First-principles data

rev-vdW-DF2//r²SCAN+rVV10 gives the reaction [C5H7O2]* + Ru(cymene)(chd) → [C5H7O2]Ru(cymene)* + chd (Ru(cymene)(chd) = (1,3-cyclohexadiene)(p-cymene)ruthenium) at a full inhibitor layer of acetylacetone (enol) (bound by Hacac → C5H7O2* + ½ H2; 2.5 per nm²), less one molecule per cell, on clean Ru(0001) surface (1.57 nm² periodic slab model) (remark: not checked against measurements; from a constrained structure, not a true saddle; the true top may be higher) an ETS − E(separated reactants) of 0.55 eV and an activation barrier relative to the adsorbed state of 1.42 eV.
PBE0-D3(BJ) on r²SCAN+rVV10 geometries gives the reaction Al-O + H2 → Al-H + H-O of one molecule with one Al-O bond in Al2O3 with an amorphous structure (on average for 3 bonds taken as representative) (remark: barely checked against measurements; a learned potential made the glass; probably about 0.2 eV too low, to judge by coupled cluster on molecules; the search is unsure in glasses with a metal; many such bonds gave no path; at some sites the attacked bond doesn't fully break; at some sites a higher saddle may lie on the way) an ETS (vs. free gas + empty glass) of 2.54 eV.
r²SCAN+rVV10 predicts that the reaction [C6H5N]H* + HfCp(NMe2)3 → [C6H5N]Hf(C5H5)(NMe2)2* + HNMe2 (HfCp(NMe2)3 = (cyclopentadienyl)tris(dimethylamido)hafnium) at a full inhibitor layer of aniline (bound by aniline + OH* → C6H6N* + H2O; 4.2 per nm²), less one molecule per cell, on amorphous HfO2 surface bearing 6.7 OH groups per nm² (1.19 nm² periodic slab model) (remark: not checked against measurements; an unconfirmed saddle; one patch of a glass that a learned potential made) has an ETS − E(separated reactants) of 0.90 eV and an activation barrier relative to the adsorbed state of 1.71 eV.
HSE06-D3(BJ)//r²SCAN+rVV10 gives the reaction O-H* + Ru(EtCp)(NC4H4) → O-Ru(EtCp)* + pyrrole (Ru(EtCp)(NC4H4) = (ethylcyclopentadienyl)(pyrrolyl)ruthenium) at a full inhibitor layer of acetic acid (bound by AcOH + OH* → C2H3O2* + H2O; 3.4 per nm²) on amorphous SiO2 surface bearing 4.1 OH groups per nm² (1.45 nm² periodic slab model) (remark: not checked against measurements; from a constrained structure, not a true saddle; one patch of a glass that a learned potential made; the slab has a lower form) an ETS − E(separated reactants) of 1.87 eV, an activation barrier relative to the adsorbed state of 2.63 eV and a ΔETS, inhibited minus uninhibited surface, each at its best site of 2.27 eV.
r²SCAN+rVV10 predicts that the reaction Zr(NMe2)4 → C8H23N4Zr* + H* (by C-H scission; Zr(NMe2)4 = tetrakis(dimethylamido)zirconium) at a full inhibitor layer of (dimethylamino)trimethylsilane (bound by SiMe3(NMe2) → SiC5H14N* + ½ H2; 2.0 per nm²) on clean W(110) surface (1.48 nm² periodic slab model) (remark: not checked against measurements; an unconfirmed saddle; the inhibitors move aside, over an unknown barrier) has an ETS − E(separated reactants) of 0.13 eV, an activation barrier relative to the adsorbed state of 0.83 eV and a ΔETS, inhibited minus uninhibited surface, each at its best site of 3.91 eV.
r²SCAN+rVV10 predicts that the reaction Si-N + HF → Si-F + H-N of one molecule with one Si-N bond in Si3N4 with an amorphous structure (min. found across such bonds) (remark: barely checked against measurements; a learned potential made the glass; probably about 0.2 eV too low, to judge by coupled cluster on molecules; the molecule may have easier ways to react; the attacked bond doesn't fully break) has an ETS (vs. free gas + empty glass) of -0.34 eV.